First-principles data

trigonal C3Ta2W in P-3m1 / PET-OMat-S (machine-learned potential) / lowest optical phonon frequency at Γ (imaginary shown as negative): 69.76 cm-1
CSi2O6 in C222 / PBE (remark: doubtful) / reciprocal of the direction-averaged inverse hole effective mass: 2.442 m_e
orthorhombic Pb4SSe3 in Pmm2 / rev-vdW-DF2 / V/N: 29 A^3/atom
tetragonal AlLa2O6Ru in P4/mmm / PBE (remark: doubtful: it includes the strain energy of another functional's geometry) / formation energy: -2.5 eV/atom
triclinic AlInN10Sc8 in P-1 / HSE06 / calculated minimum direct energy gap: 2.169 eV
trigonal Au3IKN in P3m1 / PBEsol (remark: doubtful) / density of states N(E) averaged over approximately E_F ± 0.2 eV: 0.058 states/eV per atom
orthorhombic Ag2F7NiSc in Imma / PBE+U / V/N: 14 A^3/atom
rhombohedral SSeZn2 in R3m / PBE / V/N: 22 A^3/atom
monoclinic AlGaIn2O6 in Cm / MACE-MPA-0+D3(BJ) (machine-learned potential) / VRH shear modulus G: 45.25 GPa / VRH Young's modulus: 123.6 GPa
tetragonal AlGa2P3 in I-4m2 / PBE (remark: without LO-TO splitting) / maximum zone-center phonon frequency (no LO-TO splitting): 435 cm-1
2H-GeSi / HSE06@PBE / calculated minimum direct energy gap: 1.075 eV
rhombohedral GaN5Sc4 in R3m / PBEsol / V/N: 14 A^3/atom
LaH2F in P6/mmm, -2% uniaxial strain along [11-20] / PBE / strain energy per atom: 2.217 meV atom⁻¹ / uniaxial tensile stress (negative in compression): -2.006 GPa
ClOV, free-standing 2D crystal, biaxial in-plane strain ε = -2.4% / PBEsol / ⟨d_NN⟩: 2.065 Å / distance between the outermost atomic planes: 5.190 Å / shortest Cl–neighbor distance in the first coordination shell: 2.329 Å / maximum distance from Cl to its first-shell neighbors: 2.329 Å
HfSi in Cmmm / LDA+SOC / density of states N(E) averaged over approximately E_F ± 0.2 eV: 0.469 states/eV per atom
B2 AlCo in Pm-3m / WC / density of states N(E) averaged over approximately E_F ± 0.2 eV: 0.433 states/eV per atom / mean Fermi velocity ⟨v_F⟩: 3.178 10⁵ m/s